Simulation summary

formula  symmetry  experiment  functional  result
K9Pb  P-1  -  r2SCAN  density ρ 1.35 g/cm3; energy relative to competing phases 19 meV atom⁻¹; atomization energy per atom 1.10 eV per atom; DOS(EF) 0.68 per eV per atom
InBF₄  I4̄2m  -  r2SCAN  density ρ 3.20 g/cm3; energy relative to competing phases 20 meV atom⁻¹; atomization energy per atom 4.72 eV per atom
Rb₃NiO₂(O₂)₂  P1̄  -  r2SCAN+U  density ρ 3.45 g/cm3; energy relative to competing phases 24 meV atom⁻¹
Fe₂Si₂O₅(OH)₄  P1  -  r2SCAN+U+rVV10  density ρ 3.06 g/cm3; energy relative to competing phases 35 meV atom⁻¹
ordered In₀.₅Al₁.₅Te₃  Cm  -  r2SCAN  density ρ 4.15 g/cm3; atomization energy per atom 3.19 eV per atom
FeV3O8  Cm  -  r2SCAN+U  density ρ 4.05 g/cm3; energy relative to competing phases 16 meV atom⁻¹
Lu₂Hf₂O₇  P1  Lu2Hf2O7 (defect-fluorite, Fm-3m): density 9.95 g/cm³  r2SCAN  density ρ 9.97 g/cm3; energy relative to competing phases 34 meV atom⁻¹; atomization energy per atom 7.57 eV per atom
Na3CoO3  P-1  -  r2SCAN  density ρ 3.08 g/cm3; energy relative to competing phases -10 meV atom⁻¹; atomization energy per atom 3.85 eV per atom
LiMgNiH₆  F4̄3m  -  r2SCAN  density ρ 2.54 g/cm3; energy relative to competing phases 43 meV atom⁻¹; atomization energy per atom 2.64 eV per atom; DOS(EF) 0.19 per eV per atom
C₂₈P₁₀SCl₆  P3  -  r2SCAN+rVV10  density ρ 2.09 g/cm3; energy relative to competing phases 23 meV atom⁻¹; atomization energy per atom 5.97 eV per atom; DOS(EF) 0.00 per eV per atom
NaFeO₂  I4̄2d  NaFeO2 (phase not stated): density 4.05 g/cm³  r2SCAN+U  density ρ 3.42 g/cm3; energy relative to competing phases 14 meV atom⁻¹
ZnCr₂Se₄  P6₃mc  ZnCr2Se4 (spinel, Fd-3m): density 5.55 g/cm³ (X-ray)  r2SCAN  density ρ 5.54 g/cm3; energy relative to competing phases 35 meV atom⁻¹; atomization energy per atom 3.48 eV per atom
NpZn2  P6/mmm  -  PBE  density ρ 11.07 g/cm3; energy relative to competing phases 16 meV atom⁻¹; atomization energy per atom 2.50 eV per atom; DOS(EF) 1.21 per eV per atom
Li₂NiGe  I4/mmm  -  r2SCAN  density ρ 4.77 g/cm3; atomization energy per atom 3.13 eV per atom; DOS(EF) 0.41 per eV per atom
Cs₂MgI₃Br  Immm  -  r2SCAN+rVV10  density ρ 4.23 g/cm3; energy relative to competing phases 21 meV atom⁻¹; atomization energy per atom 2.97 eV per atom
As₂O₂Cl₆  C2/m  -  r2SCAN+rVV10  density ρ 2.58 g/cm3; energy relative to competing phases 21 meV atom⁻¹; atomization energy per atom 2.79 eV per atom
ZrCo₂Al₅  I4/mmm  -  r2SCAN  density ρ 4.99 g/cm3; energy relative to competing phases 13 meV atom⁻¹; atomization energy per atom 4.66 eV per atom; DOS(EF) 0.40 per eV per atom
HfMn6Ga2Ge4  P6/mmm  -  r2SCAN  density ρ 8.47 g/cm3; atomization energy per atom 3.84 eV per atom; DOS(EF) 0.421 per eV per atom
PbLu₂Se₄  C2/m  PbLu2Se4 (orthorhombic, Pnma): density 7.8206 g/cm³ (calculated from X-ray cell)  r2SCAN+rVV10  density ρ 7.26 g/cm3; energy relative to competing phases 21 meV atom⁻¹; atomization energy per atom 4.95 eV per atom
RbBiCo₂O₆  C2/m  -  r2SCAN+rVV10  density ρ 5.48 g/cm3; energy relative to competing phases 58 meV atom⁻¹; atomization energy per atom 4.39 eV per atom
Mn₂FeTaO₆  R3  -  r2SCAN  density ρ 6.65 g/cm3; energy relative to competing phases 25 meV atom⁻¹; atomization energy per atom 5.90 eV per atom
NaLi₂Tl₃F₁₂  P3  -  r2SCAN  density ρ 7.24 g/cm3; atomization energy per atom 3.54 eV per atom
NaF₃  R3̄m  -  PBE  density ρ 2.03 g/cm3; energy relative to competing phases 14 meV atom⁻¹; atomization energy per atom 2.54 eV per atom
KBiHfS₄  Pmm2  -  r2SCAN  density ρ 4.53 g/cm3; atomization energy per atom 4.35 eV per atom
KAlP₂S₆  Fdd2  -  r2SCAN  density ρ 2.04 g/cm3; energy relative to competing phases -10 meV atom⁻¹; atomization energy per atom 3.69 eV per atom
La₁₃Mn₂Cu₂Ag₂  Immm  -  r2SCAN  density ρ 6.23 g/cm3; energy relative to competing phases 80 meV atom⁻¹; atomization energy per atom 3.76 eV per atom; DOS(EF) 1.17 per eV per atom
LaPd6Pb  Fm-3m  -  r2SCAN  density ρ 11.60 g/cm3; atomization energy per atom 4.47 eV per atom; DOS(EF) 0.255 per eV per atom
K2Mg(CO3)2  R-3m  density 2.671 g/cm³ (single crystal)  r2SCAN+rVV10  density ρ 2.86 g/cm3; atomization energy per atom 5.40 eV per atom
Na2ZrSe3  C2/m  -  PBE  density ρ 4.22 g/cm3; energy relative to competing phases -96 meV atom⁻¹; atomization energy per atom 4.02 eV per atom
Al₃C₂N₃  R3m  -  PBE  density ρ 3.21 g/cm3; energy relative to competing phases 780 meV atom⁻¹; atomization energy per atom 5.48 eV per atom
GdLuO₃  R3̄  -  r2SCAN  density ρ 8.76 g/cm3; energy relative to competing phases 47 meV atom⁻¹; atomization energy per atom 7.12 eV per atom
CsHg₅Cl₁₁  C2/m  -  r2SCAN+rVV10  density ρ 5.38 g/cm3; energy relative to competing phases -6 meV atom⁻¹; atomization energy per atom 2.16 eV per atom